V(Ni) (q = 0) (next to 8 Al, 4 Ni and 2 Ru) in Al₃Ni₂Ru₃Ti₂ (P4mm, no. 99) (40 atoms per supercell) was studied in r2SCAN, where its electronic density of states near the Fermi level (within about 0.4 eV) equals 0.398 states/eV per atom.
a (010)-oriented CoZrGe surface (Pnma, no. 62) (7.8 Å thick) was studied in HSE06, where its electronic density of states near the Fermi level (within about 0.2 eV) equals 0.497 states/eV per atom.
a (100)-oriented ZnPtIrZr surface (I4̄m2, no. 119) (6.1 Å thick) was studied in BLYP (remark: doubtful: it includes the strain energy of another functional's geometry), where its specific surface energy equals 1.69 J m-2.
Within PET-OMat-S (machine-learned potential), V(Au) (q = 0) in AuMg₃N (Pm3̄m, no. 221) (supercell size: 40 atoms, reference: pure elements) is found to have an E_form of 1.86 eV.